Simulation summary

With r²SCAN, we obtain for a B interstitial defect in cubic strontium titanium trioxide a QTAIM charge of the B atom with the defect in the +3 charge state of 2.36 e.
With r²SCAN, we obtain for B replacing P in cubic aluminum monophosphide (remark: this charge state isn't settled) a QTAIM charge of the B atom with the defect in the 0 charge state of -2.26 e.